{"formula": "otherwise H-covered Si(110)", "case": "reaction SiH2CH3* + H* → SiH2* + CH4(g) (elimination from an adsorbed fragment; the group's CH3 leaves with the other site's H) at two bonded surface atoms (Si-SiH2CH3 and Si-H), 1.25 nm² cell", "xc": "r2SCAN+rVV10", "remark": "not checked against measurements", "reaction energy (to the separated products, at the best site found) [eV]": 1.43}
{"formula": "clean GaN (10-10) facet", "case": "reaction Mg(C5H5)2(g) → MgC5H5* + C5H5* (dissociative adsorption; MgC5H5 goes to the N atom and C5H5 to the Ga atom) at two bonded surface atoms (bare Ga and bare N), A = 1.32 nm² per surface cell", "xc": "ωB97M-V//r2SCAN+rVV10", "remark": "not checked against measurements", "reaction energy ΔE, separated reactants → product, at the most favorable site found [eV]": -1.26}
{"formula": "CHC(C)O* dissociation into CCO* and CH* on Mo(110)", "xc": "RPBE//rev-vdW-DF2", "remark": "not checked against measurements", "surface reaction energy ΔE, each adsorbate in its own cell [eV]": -0.98}
{"formula": "splitting of surface-bound SiI3OC(CH3)(CHC(CH3)(O)) into surface-bound acac and SiI3 fragments on the NiSi2(111) slab terminated by silicon", "case": "acac: acetylacetonate", "xc": "optB88-vdW//rev-vdW-DF2", "remark": "not checked against measurements; a lower, chelated state may have been missed", "surface reaction energy ΔE, each adsorbate in its own cell [eV]": -0.28}
{"formula": "the reaction CH3C(C)CC(CH)CH2* → CH2C(C)CC(CH)CH2* + H* on Ru(10-15)", "xc": "RPBE//rev-vdW-DF2", "remark": "not checked against measurements", "surface reaction energy ΔE, each adsorbate in its own cell [eV]": -0.11}
{"formula": "reaction Ni(acac)2* + H* → Ni(acac)* + Hacac* on Al/Ni-terminated NiAl(110)", "case": "Hacac: acetylacetone (enol), acac: acetylacetonate", "xc": "r2SCAN+rVV10//rev-vdW-DF2", "remark": "this method puts whole depositions too far uphill", "surface reaction energy ΔE, each adsorbate in its own cell [eV]": 0.53}
{"formula": "elementary step C2H5* → C2H4* + H* on CoSi(100) (Co/Si termination, Si precoverage 15.4 nm⁻²)", "case": "in-plane cell area 1.17 nm²", "xc": "r2SCAN+rVV10//rev-vdW-DF2", "remark": "not checked against measurements; the surface itself rearranges; the layer rearranges into a higher form than its reference, and a lower one may exist; the slab's lower magnetic state isn't used", "surface reaction energy ΔE, each adsorbate in its own cell [eV]": -0.23}
{"formula": "CH3CH(CH3)NC(CH3)NC(CH2)CH2* + O* → CH3C(CH3)NC(CH3)NC(CH2)CH2* + OH* on Cu(111)", "xc": "r2SCAN+rVV10//rev-vdW-DF2", "remark": "not checked against measurements", "surface reaction energy ΔE, each adsorbate in its own cell [eV]": 0.28}
{"formula": "TiHN_ad → TiH_ad + N_ad on TiN(100) (mixed N and Ti termination)", "xc": "optB88-vdW//rev-vdW-DF2", "remark": "this method puts whole depositions too far uphill", "surface reaction energy ΔE, each adsorbate in its own cell [eV]": 3.16}
{"formula": "amorphous SiO2 with one OH group to six Si (modelled as Si36O75H6)", "case": "reaction Si-OH + HCl → Si-Cl + H2O of one molecule with one Si-OH bond, at one 1.62 Å bond picked for a low transition state, with the attacked Si bonded to 4 O, and the leaving O to 1 H and 1 Si at an angle of 118° to the bond", "xc": "r2SCAN+rVV10", "remark": "this method missed its lab check on reaction energies; the glass is a bond-switching model", "reaction energy ΔE (from the isolated molecule and bare glass, byproduct released as gas, negative if favorable) [eV]": 0.15}
{"formula": "bond scission in adsorbed SiClF2 yielding SiClF* + F* on the Si/Ti-terminated (131) plane of the C54 polymorph of TiSi2 (Miller indices for a < b < c)", "xc": "RPBE//rev-vdW-DF2", "remark": "not checked against measurements", "surface reaction energy ΔE, each adsorbate in its own cell [eV]": -0.52}
{"formula": "CH2C(O)CCO* → CHC(O)CCO* + H* on Ir(211)", "xc": "rev-vdW-DF2", "remark": "not checked against measurements", "surface reaction energy ΔE, each adsorbate in its own cell [eV]": -0.11}
{"formula": "NCCN* → CCN* + N* on Rh(111)", "xc": "RPBE//rev-vdW-DF2", "remark": "not checked against measurements", "surface reaction energy ΔE, each adsorbate in its own cell [eV]": -0.95}
{"formula": "hybrid organosilica glass (SiCOH) with CH2 substituted for one in four bridging oxygens (simulation cell Si32C16O48H32)", "case": "reaction Si-O + HBr → Si-Br + H-O of one molecule with one Si-O bond, a single 1.62 Å bond, picked for its low product energy, between the attacked Si (bound to 4 O) and the leaving O (bound to 2 Si, bond angle 131°)", "xc": "r2SCAN+rVV10", "remark": "this method missed its lab check on reaction energies; the glass is a bond-switching model", "product-state energy with the free molecule plus empty glass as the zero of energy (negative = more stable) [eV]": -0.02}
{"formula": "fluorinated m-HfO2(-111) with 18.3 F/nm²", "case": "ligand transfer F* + AlH(CH3)2 → H* + AlF(CH3)2, which hands H to a top Hf atom (originally bonded to 5 F and 3 O), surface area of 1.31 nm² per cell", "xc": "RPBE//r2SCAN+rVV10", "remark": "not checked against measurements; other bonds change too; the starting site has a lower form; the surface is metastable, as it has a lower form", "reaction energy ΔE = E(separated products) − E(separated reactants) [eV]": -0.41, "ΔE from separated reactants to adsorbed products, prior to desorption [eV]": -1.37, "desorption energy (E_des) of the gas-phase product [eV]": 0.96}
{"formula": "chlorine-passivated Si0.5Ge0.5(100)-(2×1) surface with a single Cl on every dimer atom", "case": "reaction SiH2Cl2 → SiH2Cl* + Cl* (opening one of the surface's Si-Ge bonds), A = 1.22 nm² per cell", "xc": "ωB97M-V//r2SCAN+rVV10", "remark": "not checked against measurements; one random arrangement of the alloy", "E(adsorbed products) − E(separated reactants) [eV]": 1.13}